Calculated properties

When KInF₃ [R-3] is calculated with HSE06, the theoretical Eg is 4.3 eV.
When As substituting for P (site 4 of 4) in In2GaBP4 [Pm] (1 in 16) is calculated with PBEsol, the ΔE_sub is -0.2 eV.
When the (010) surface of Ca2SnSe4 [Pbam] (5.8 Å film) is calculated with r²SCAN+SOC, the IP is 5.3 eV.
We ran r²SCAN+D3(BJ) on copper-site tantalum (TaCu) in orthorhombic Cu₂ZnSiS₄ (x_Ta = 12.5%) and found that its net spin magnetization integrated over the cell is 1.982 Bohr magnetons and its largest atomic spin magnetic moment is 0.802 Bohr magnetons.